Simulation summary

* Zr2Ni2InSb in I-42d, (101) surface, ending in half a plane of Ni over ZrSb: DFT (r2SCAN) perpendicular relaxation of the outermost nickel atoms away from the slab's central plane -0.20 Å
* triclinic Rb2Cu(H2P2O7)2·2H2O in No. 2, (100) face, H (out of HO) termination above O (out of HO) and Rb: DFT (r2SCAN) perpendicular relaxation of the outermost hydrogen atoms away from the slab's central plane -0.95 Å
* cubic strontium nitrate in No. 205, Sr vacancy defect: r2SCAN with HSE06 band edges number of unpaired electrons in the +1 charge state 1, number of unpaired electrons in the 0 charge state 0.00, number of unpaired electrons in the -1 charge state 1, number of unpaired electrons in the -2 charge state 0.00
* Ge0.104Sn0.896Se in Pnma, random alloy: hybrid DFT (HSE06) calculated band-gap energy 1.08 eV
* β-barium hexafluorozirconate, (110) face, 2 F termination above F, from the bulk band edges: hybrid DFT (HSE06) E_vac − E_CBM 1.47 eV
* triclinic Cu9O2(PO4)4(OH)2 in No. 2, (010) face, O termination above CuO: DFT (r2SCAN) perpendicular relaxation of the outermost oxygen atoms away from the slab's central plane -0.19 Å
* rhombohedral molybdenum(VI) oxide in No. 161, (11-20) face, half a layer of O termination above half a layer of O and O: DFT (r2SCAN) calculated surface band gap 2.26 eV
* tetragonal CuMnFeS4 in No. 91, (100) face, 2 S termination above 2 Fe and, on the other side, Cu2MnFeS4 termination above 2 S and 2 Mn: DFT (r2SCAN) avg. surface energy γ_s 0.71 J m⁻², average isotropic surface stress (positive = tensile) 0.5 N/m
* hexagonal Mg3MnH7 in No. 194, (21-30) face, half a layer of H termination above 2 H (out of Mg2H3), Mg2H (out of Mg2H3), half a layer of H and Mg2Mn2, from the bulk band edges: hybrid DFT (HSE06) E_vac − E_CBM 1.51 eV
* A15 Nb3Au, (110) face, Nb termination above Nb and Nb: DFT (r2SCAN) WF 3.56 eV
* CrGeSbO6 in P42nm, (100) surface, ending in 3 O over CrGeSb, from the bulk band edges: hybrid DFT (HSE06) valence band maximum below the vacuum level 8.98 eV
* galena (lead(II) sulfide), Mo at an interstitial site: r2SCAN+rVV10 with HSE06 band edges (remark: further charges may be stable) ZPL for capture of a valence-band hole (initial charge state +3) 0.47 eV, lattice relaxation energy for hole capture by the +3 charge state 0.34 eV, avg. phonon energy (h⁺ capture at q = +3) 24 meV, lower bound to the Huang-Rhys S factor for hole capture at a centre in charge state +3 14.4, classical activation barrier to radiationless hole capture at a centre of charge +3 0.01 eV
* orthorhombic ZnPdPt2O6 in No. 65, (110) face, half a layer of ZnPt termination above 2 O: DFT (r2SCAN) surface formation energy 2.16 J m⁻²
* hexagonal beryllium nitride in No. 194, (11-20) face, Be3N2 termination above Be3N2: DFT (r2SCAN) surface formation energy 1.84 J m⁻²
* orthorhombic Ge4TeSe3 in No. 31, (100) face, Ge2TeSe termination above Ge2Se2, from the bulk band edges: r2SCAN+rVV10 valence band maximum below the vacuum level 4.57 eV
* tetragonal AgHg2InSe4 in No. 121: r2SCAN+rVV10 N(E_F) including spin-orbit coupling 0.00 per eV per atom